Simulation summary

## the second intermediate in the aqueous cleavage of the Al-Sb bond of Al(OH)2(H2O)-SbH2 (a cluster model of AlSb) by HF, 3 further explicit waters, etchant at 1 mol/L, a path on which the metal first binds the new group; at this point: with the bond broken and a new group other than water on the metal
B3LYP-D4/C-PCM results
Al-Sb distance (bond to the leaving group): 4.229 Å
Al-F distance (new bond): 1.686 Å
angle between the new bond and the bond to the leaving group: 90 degrees

## AlSb model cluster Al(OH)₂(H₂O)-SbH₂ at the second intermediate of its aluminum–antimony bond cleavage by HCl in aqueous medium, 3 further explicit waters, etchant at 1 mol/L, its parts already together, a path on which the metal first binds the new group; at this point: with the bond broken and a new group other than water on the metal
B3LYP-D4/C-PCM results
Al-Sb distance (bond to the leaving group): 4.253 Å
Al-Cl distance (new bond): 2.143 Å
angle between the new bond and the bond to the leaving group: 93 degrees

## first intermediate in the cleavage of the Al–Sb bond of the AlSb cluster model Al(OH)₂(H₂O)-SbH₂ by HCl in aqueous solution, 3 further explicit waters, etchant at 1 mol/L, its parts already together, a path on which the metal first binds the new group; at this point: with the bond whole and a new group other than water on the metal
B3LYP-D4/C-PCM results
Al-Sb distance (bond to the leaving group): 2.659 Å
Al-Cl distance (new bond): 2.220 Å
angle between the new bond and the bond to the leaving group: 110 degrees